Simulation summary

VIrO5 in C2/c / r²SCAN+U / crystallographic density Dx: 5.86 g/cm^3 / energy relative to competing phases: 54 meV/atom / D(EF): 0.11 per eV per atom
TiY2N3 in P-3m1 / r2SCAN meta-GGA / crystallographic density Dx: 5.85 g/cm^3 / energy relative to competing phases: 120 meV/atom / atomisation energy per atom: 6.38 eV atom⁻¹ / D(EF): 0.25 per eV per atom
V4CaO10 in P-1 / r²SCAN+U / crystallographic density Dx: 3.34 g/cm^3 / energy relative to competing phases: 6 meV/atom
TaSe4 in C2/c / r²SCAN+rVV10 / crystallographic density Dx: 6.87 g/cm^3 / energy relative to competing phases: 42 meV/atom / atomisation energy per atom: 4.40 eV atom⁻¹ / D(EF): 0.21 per eV per atom
Be3SrO4 in P-62c / r2SCAN meta-GGA / crystallographic density Dx: 3.65 g/cm^3 / energy relative to competing phases: -10 meV/atom / atomisation energy per atom: 6.06 eV atom⁻¹
MoNb4Ba7O20 in P3m1 / r²SCAN+rVV10 / crystallographic density Dx: 5.93 g/cm^3 / energy relative to competing phases: 16 meV/atom / atomisation energy per atom: 6.47 eV atom⁻¹
Bi2ZnFe2O10H2 in P2_1/c / r²SCAN+U / crystallographic density Dx: 6.06 g/cm^3 / energy relative to competing phases: 173 meV/atom
defect chalcopyrite zinc thiogallate / r²SCAN+rVV10 / crystallographic density Dx: 3.84 g/cm^3 / energy relative to competing phases: -32 meV/atom / atomisation energy per atom: 3.76 eV atom⁻¹ [experiment: density 3.8 g/cm³ (defect chalcopyrite, structure assignment uncertain)]
HgTeO4 in C2/c / r2SCAN meta-GGA / crystallographic density Dx: 7.27 g/cm^3 / energy relative to competing phases: 26 meV/atom / atomisation energy per atom: 3.15 eV atom⁻¹
Au3Pd2Sr3 in Cmcm / r2SCAN meta-GGA / crystallographic density Dx: 8.55 g/cm^3 / energy relative to competing phases: 26 meV/atom / atomisation energy per atom: 3.71 eV atom⁻¹ / D(EF): 0.33 per eV per atom
V2ZrO4 in Cmmm / r²SCAN+U / crystallographic density Dx: 5.15 g/cm^3 / energy relative to competing phases: 164 meV/atom
PdSc2S in Cmcm / r²SCAN+rVV10 / crystallographic density Dx: 5.21 g/cm^3 / energy relative to competing phases: 40 meV/atom / atomisation energy per atom: 5.48 eV atom⁻¹ / D(EF): 0.48 per eV per atom